First-principles data

4H-SiC (P63mc), P on Si's site next to interstitial C, 4H polytype, charge +1, spin 1, on the hexagonal site of Si, about Cs symmetry, nucleus: C with 1 P at 1.82 Å and 3 Si at 1.92 to 1.94 Å, 3.3 Å from the atom with the most spin, mean of 2 alike by HSE06 → isotropic HFCC for ¹³C 15.5 MHz, b(¹³C) (where A∥ = a + 2b) 1.76 MHz, local spin population from Voronoi analysis 0.032 electrons, Ns↑ − Ns↓ in the atom's PAW sphere 0.004 electrons, Np↑ − Np↓ in the atom's PAW sphere 0.015 electrons